First-principles data

| Formula | Case | Functional | Remark | Stable defect charge from VBM to CBM of amorphous InGaZnO4 [e] |
|---|---|---|---|---|
| W_Ga accompanied by added H near the interface of an a-SiO2 layer on a-InGaZnO4 (model #2) | 6.8 Å deep in a-InGaZnO4, measured from interface 1 | r2SCAN | one site in one model; shallow levels aren't counted; includes a wider rearrangement of the stack | 4 |